Computed values

Task: estimate the rev-vdW-DF2 result for an ordered monolayer of the phosphonic acid C18H39O3P (R-PO(OH)2 → RPO3H* + ½ H2, R = octadecyl) on clean Al(111) (grafting density 4.15 molecules/nm², 2 per simulation cell).
Answer: total number of gauche linkages in the tails 0 per cell, average number of bonds anchoring the adsorbate to the surface 2 per molecule and mean molecule–substrate oxygen–aluminum bond distance 1.96 Å

Q: What does r2SCAN ΔSCF on r2SCAN+rVV10 geometries give for a C atom (bonded to 2 H, C and Al, and to Ga of the surface) of intact adsorbed AlEt3 on bare GaAs(110) (coverage 0.74 per nm²) (remark: its lab check passed, but had no case like this; partly dissociated, with a bond stretched by over 18%)?
A: The C 1s core ionization energy (relative to the vacuum level of the surface with no adsorbate, calibrated using one experimental peak) is 289.08 eV.

Task: estimate the RPBE result for atomic N adsorbed on Pt(111), with a quarter layer of O in fcc hollows (2×2) (coverage 0.94 per nm², reacted: NO (with O from the surface, on Pt)) (remark: not checked against measurements; other products may be lower).
Answer: adsorption energy of the reacted state relative to the gas-phase molecule (negative if exothermic) -4.68 eV

Task: estimate the r2SCAN on HSE06 geometries result for Bi on Si's site in Si2N2O (Cmc21) (charge 0, spin 1/2, about C1 symmetry, nucleus: N with 2 Si at 1.68 Å and 1 Bi at 2.11 Å, 3.95 Å from the atom with the most spin).
Answer: ¹⁴N quadrupole coupling constant e²qQ/h -2.43 MHz and Voronoi spin population of the atom 0.230 electrons

Task: estimate the PBE0-D3(BJ)/SMD//B3LYP-D4 result for Si-O bond breaking by H2O in the water-solvated SiF3-OSi(OH)3 cluster model of SiO2 (1 extra explicit H2O, pure water with no added etchant, stepwise via adduct) (remark: this method missed its lab check; the vibrations don't confirm a saddle).
Answer: Gibbs free energy barrier at 25 °C (largest rise from the reactants or any preceding minimum) 49.9 kJ/mol and decadic logarithm of the Eyring–Polanyi rate per bond in s⁻¹ at 25 °C in neat water 4.0

Task: estimate the ωB97M-V//ωB97X-D3(BJ) result for the gas-phase dissociative ionization e⁻ + CrCp(CO)2(NO) → Cr(CO)2(NO)⁺ + Cp + 2 e⁻ (remark: not checked against measurements; far from the other functionals; the double hybrid and the other functionals disagree; a ground state's spin is unsure; spin-contaminated).
Answer: reaction threshold energy from thermochemistry at 0 K 10.89 eV

Q: What does r2SCAN+rVV10 on rescaled r2SCAN geometries give for the V_Co–S complex in CoSi (P2_13, cubic) (S coordinated by 3 Co and 5 Si, vacancy formation energy included, S referenced to S2 gas and removed Co to elemental Co) (remark: not checked against measurements)?
A: The energy of solution ΔE_sol (ZPE not included) is 4.34 eV and the solution energy E_sol with r²SCAN ZPE is 4.38 eV.

Task: estimate the r2SCAN meta-GGA result for N on Ge's site with added H near the interface of pseudomorphic Si0.5Ge0.5 on Si(001) (3.1 Å into the Si0.5Ge0.5 from interface 1) (remark: one site in one model; not checked against measurements).
Answer: hydrogen binding energy (> 0 if bound) relative to the interstitial 8.1 Å within Si0.5Ge0.5, EF at the CBM of Si0.5Ge0.5 1.38 eV

Task: estimate the r2SCAN meta-GGA result for Co substituting for Si at the coincidence interface of tetragonal WSi2(110) with Si-terminated 3C-SiC(111) (one solute atom per 0.71 nm², matched at 4:9 surface cells, rotated by 0.2°, SiC strained by -1.7% and -2.5%) (remark: this method missed its lab check; an idealized interface, with no sites tried inside the SiC; may not be fully relaxed).
Answer: Δ(2γ_int) per solute atom in the Rice-Wang model, solute on the WSi2 fracture surface (negative = embrittling) -0.22 eV and ΔW_sep/A, solute on the WSi2 fracture surface -0.05 J m⁻²

Task: estimate the GGA-PBEsol result for migration of hafnium in the plane of the coincidence interface between Cu(111) and the Ti-terminated (111) face of TiN (near-coincidence 4:3 cell, rotated through 30°, TiN layer under -2.4% and -2.4% in-plane strain) (remark: the same calculation in r2SCAN missed its lab check; an idealized interface; may depend on the cell's width).
Answer: activation energy difference relative to bulk diffusion, along the easiest direction -0.42 eV and lowest grain-boundary diffusion activation energy relative to bulk, including the segregation energy -0.46 eV

Task: estimate the r2SCAN on HSE06 geometries result for a tin-for-lanthanum substitution (Sn_La) in hexagonal La2O3 (P-3m1, trigonal) (charge -2, spin 1/2, about C1 symmetry, nucleus: O with 5 La at 2.40 to 2.83 Å, 3.41 Å from the atom with the most spin) (remark: this charge is never the stable one).
Answer: ¹⁷O quadrupole coupling constant 1.26 MHz and Voronoi spin population of the atom 0.021 electrons

Task: estimate the PBE0-D3(BJ)//ωB97X-D3(BJ) result for the gas-phase reaction NbCl5 + CH3CH2OH → Nb(CH3CH2O)Cl4 + HCl (remark: the same calculation in ωB97M-V missed its lab check on activation energies).
Answer: enthalpic barrier at 298 K from infinitely separated reactants along the singlet reaction path -11.8 kJ/mol

Q: What does HSE06 hybrid DFT give for Sc on Hf's site next to Ti on Hf's site in monoclinic HfO2 (P21/c) (charge 0, spin 1/2, about C1 symmetry, nucleus: Hf with 7 O at 2.05 to 2.23 Å, 2.23 Å from the atom with the most spin) (remark: a lower, rearranged state exists; the isotropic part lacks core polarization)?
A: The ¹⁷⁷Hf principal hyperfine coupling constant (smallest in magnitude) is -15.1 MHz, the intermediate-magnitude principal value of the ¹⁷⁷Hf hyperfine tensor is -15.9 MHz and the largest-magnitude principal value of the ¹⁷⁷Hf hyperfine tensor is -17.4 MHz.

Task: estimate the ωB97M-V//r2SCAN+rVV10 result for the etch reaction CaF2(s) + 2 HI(g) → CaI2(g) + 2 HF(g) of CaF2 bulk phase (Fm-3m) (remark: only r2SCAN+rVV10 has a lab check's verdict).
Answer: energy change of the overall reaction per etched atom 3.91 eV

Task: estimate the r2SCAN on HSE06 geometries result for a gold-for-gallium substitution (Au_Ga) in β-Ga2O3 (charge -1, spin 1/2, on the Ga site with 6 O at a mean 2.00 Å, about C1 symmetry, nucleus: Ga with 4 O at 1.80 to 1.86 Å, 3.37 Å from the atom with the most spin).
Answer: ⁶⁹Ga nuclear quadrupole coupling eQV_zz/h 20.1 MHz and Voronoi spin population of the atom 0.004 electrons

Q: What does r2SCAN meta-GGA give for the 21 non-hydroxyl O atoms (those within 4 Å of the defect) at an O vacancy holding two H (charge +2; as one H on metal and a hydroxyl; the missing O was bonded to 2 In and 2 Ga; nearest metals Ga at 2.0 Å, In at 2.3 Å, Ga at 2.3 Å, In at 3.0 Å and In at 3.3 Å) in amorphous In-Ga mixed oxide with a molar In-to-Ga ratio of 1:1 (remark: not checked against measurements; a learned potential made the glass; without the cell's charged background, about 0.2 eV higher per unit of positive charge)?
A: The average initial-state O 1s core-level binding energy shift relative to the same atoms in the defect-free structure is 0.14 eV.

Task: estimate the r2SCAN+rVV10 result for polar orthorhombic (Pca21) Hf0.5Zr0.5O2 with Sr on 6.25% of the cation sites and compensating vacancies on 3.12% of the O sites (clamped to the polar phase's (111) plane at 0% biaxial strain, in its own lowest orientation, one quasi-random Hf15Zr15Sr2O62 cell).
Answer: average AIM (Bader) charge of Sr 1.60 e, average AIM (Bader) charge of Hf 2.72 e, average AIM (Bader) charge of Zr 2.68 e and average AIM (Bader) charge of O -1.36 e

Task: estimate the LAK on r2SCAN geometries result for the metal atom (of those within 4 Å) whose 1s level changes most at interstitial H (charge +1) in amorphous Ga-Zn mixed oxide with a molar Ga-to-Zn ratio of 5:1 (remark: such values missed their lab check; a learned potential made the glass; some sites include a lasting rearrangement of the glass).
Answer: ⁶⁷Zn quadrupole coupling constant magnitude C_Q averaged over the 3 sites where the ⁶⁷Zn bonds to 5 O 13.6 MHz, absolute ⁷¹Ga C_Q (mean of 22 sites where that metal is Ga) 20.0 MHz, minimum magnitude of C_Q(⁷¹Ga) over 22 such Ga sites 10.2 MHz, max abs(C_Q) of ⁷¹Ga for 22 sites with Ga as that atom 33.1 MHz, std. dev. (1σ) of abs(C_Q) for ⁷¹Ga over 22 sites where the atom is Ga 6.5 MHz and mean absolute value of the quadrupole coupling C_Q of ⁷¹Ga at the 16 sites bonded to 4 O atoms 21.3 MHz

Task: estimate the HSE06 hybrid DFT result for an O interstitial near the Al2O3/Al0.25Ga0.75N(0001) interface (0.5 Å into the Al0.25Ga0.75N from interface 1, the Ga face, (0001), of Al0.25Ga0.75N against Al2O3, bonded to 1 Al + 3 Ga at charge +2, bonded to 1 Al + 2 Ga at charge -2, Fermi level at the VBM of Al0.25Ga0.75N, against O2 molecules) (remark: one site in one model; includes a wider rearrangement of the stack; the defect moves or rebonds away from this site; its depth differs with its charge; not checked against measurements).
Answer: E^f (q = -2) 6.98 eV

Task: estimate the DD-PBE0 on HSE06 geometries result for the complex formed by a fluorine-for-oxygen substitution and a hafnium vacancy (F_O–V_Hf) in HfSiO4 (I4_1/amd, tetragonal) (0 charge state, S = 1/2, symmetry close to C1) (remark: this charge is never the stable one).
Answer: spin population summed over all F atoms 0.00 electrons, spin population summed over all Hf atoms -0.01 electrons, spin population summed over all O atoms 1.01 electrons and spin population summed over all Si atoms -0.01 electrons

Q: What does r2SCAN+rVV10//rev-vdW-DF2 give for the reaction Ti(N(CH3)2)2Cl2* + SiI3* → Ti(N(CH3)2)2Cl* + SiClI3* on Si/Ti-terminated C54-TiSi2(131) (axes a < b < c) (remark: the same calculation in rev-vdW-DF2 missed its lab check; close to its periodic image, so may depend on the cell's size; the barrier may be far too high, as the top wasn't joined to the reactant; no saddle, as the path falls straight to the products; a reactant or product has no intact minimum)?
A: The barrier along the proposed path, relative to the separately adsorbed reactants is 1.60 eV.

Q: What does HSE06 hybrid DFT give for magnesium adatom on a free-standing trigonal-prismatic (2H) MoTe2 monolayer (remark: may be a broken-symmetry spin state; such sites, shapes and spins missed their lab check)?
A: The N_↑ − N_↓ (q = -1) is 1 μ_B.

Task: estimate the GGA-PBEsol result for one Cr adatom at the triangular-microfaceted B step of the Pd(111) surface (remark: the adatom is metastable, as it's lower once it enters or rearranges the surface).
Answer: E(step foot) − E(terrace) -0.943 eV

Task: estimate the RPBE//rev-vdW-DF2 result for adsorbed CH2 → adsorbed CH + adsorbed H on θ-CuAl2(101) with Al/Cu termination (remark: not checked against measurements).
Answer: ΔrE for separately adsorbed species 0.43 eV

Q: What does r2SCAN on r2SCAN+rVV10 geometries give for an In atom (in CH3In; bonded to C, and to 2 N of the surface) of reacted InMe3 (split into CH3In (on N) and 2 × CH3 (on Si)) on bare β-Si3N4(10-10) (coverage 0.76 per nm²) (remark: other products may be lower)?
A: The net Bader charge of the indium atom in the ground state is 1.46 e, the q_Bader(In) with the core hole (hole charge included) is 1.81 e and the adsorbate's uptake of Bader electrons in response to core ionisation (overstates the charge transfer) is 0.41.

Task: estimate the r2SCAN meta-GGA result for an O atom (bonded to 1 In and 2 Ga; 2.35 Å from the defect) at an O vacancy holding two H (charge 0; as two H on metals; the missing O was bonded to 1 In and 2 Ga; nearest metals Ga at 2.0 Å, Ga at 2.2 Å, In at 2.3 Å, Ga at 2.8 Å and Ga at 3.5 Å) in amorphous In-Ga mixed oxide with a molar In-to-Ga ratio of 1:2 (remark: such values missed their lab check; a learned potential made the glass; the sign means little, as η is near 1).
Answer: nuclear quadrupole coupling constant C_Q of ¹⁷O 4.89 MHz and quadrupolar asymmetry parameter ηQ 0.91

Q: What does r2SCAN-D4/SMD//B3LYP-D4 give for the aqueous cleavage of the Si-Ge bond of Si(OH)2-Ge on an edge of a ten-atom cage cut from silicon and capped with H, as on a (100) face, with Si elsewhere (a cluster model of SiGe) by HF (associative alternative to the lowest reaction path identified, at 1 M etchant with 3 more explicit waters) (remark: this method missed its lab check; ωB97M-V's barriers for Ge and SiGe are far above those from measured etch rates)?
A: The Gibbs free energy barrier at 25 °C (largest rise from the reactants or any preceding minimum) is 56.8 kJ/mol.

Task: estimate the r2SCAN meta-GGA result for a niobium-for-silicon substitution (Nb_Si) in MoSi2 (I4/mmm, tetragonal) (remark: not checked against measurements; may not be converged with the cell's size).
Answer: defect formation energy of dissolved Nb, chemical potentials fixed by bulk Nb and bulk Si 2.48 eV

Q: What does r2SCAN molecular dynamics give for the Si PKA in SiO2 (α-quartz prototype, PKA CN = 4 (O), N = 180 atoms, T = 0 K, v0 along [-0.41 0.18 0.24 -1], 51° to a PKA→neighbor bond, impact parameter b = 1.2 Å for O 1.1 Å downrange, E_PKA = 32.6 eV, single run)?
A: The kinetic energy of the primary knock-on atom at 37.91 fs is 2.51 eV, the kinetic energy of the primary knock-on atom at 56.02 fs is 0.49 eV, the kinetic energy of the primary knock-on atom at 84.11 fs is 0.82 eV, the kinetic energy of the primary knock-on atom at 124.62 fs is 0.60 eV, the kinetic energy of the primary knock-on atom at 184.76 fs is 0.43 eV and the kinetic energy of the primary knock-on atom at 275.79 fs is 0.20 eV.

Task: estimate the HSE06+D3(BJ) result for an O vacancy with 2 La in place of 2 Hf beside it near the interface of amorphous HfO2 on monolayer WSe2 (depth in a-HfO2 = 2.0 Å, relative to interface 1) (remark: one site in one model).
Answer: net magnetic moment (spin only) in charge state 0 0.00 μ_B

Q: What does a mean-field microkinetic model on r2SCAN+rVV10//rev-vdW-DF2 (worse than guessing on published processes) give for thermal ALD of Mo on Mo(111) from MoO2Br2, then CH3OH (doses: 10 Pa for 2 s then 100 Pa for 10 s, with 5 s purges) (remark: this model missed its lab check; a real surface may go on oxidising)?
A: The lower bound of the atomic layer deposition temperature window, scanned over 50–400 °C is 325 °C and the maximum deposition temperature within the ALD window, scanned from 50 to 400 °C is 350 °C.

Q: What does ωB97X-D3(BJ) give for the vapor-phase abstraction reaction of AlH(CH3)2 with fluorine atoms producing AlH(CH2)(CH3) and HF?
A: The q_Hirshfeld(Al) in product 1 is 0.52 e, the distance between the newly bonded F and H atoms in the second product is 0.93 Å, the Mayer bond order of the new F-H bond in the second product is 0.97 and the charge on the fluorine centre in the second product by Hirshfeld partitioning is -0.22 e.